First-principles data

Formula	Space group	Functional	Electronic permittivity	Lowest optical vibration at Γ [cm⁻¹]	Highest vibration at Γ, with the longitudinal shift [cm⁻¹]	Mean frequency of the polar vibrations [cm⁻¹]	Ions' part of the static permittivity
orthorhombic CsNaTiO3	#63	DFT (r2SCAN)	3.42	41	847	185	7.3